DFT results

GaAs (F-43m) with S on 1.56% of the As sites (3.4×10²⁰ cm⁻³), periodic array of neutral dopants, at the undoped r2SCAN lattice, no spin-orbit coupling by r²SCAN (remark: not checked against measurements; the sampled k-points may miss some valleys) => Fermi level position above the CBM (pristine host, same electron density, compensating jellium) 0.623 eV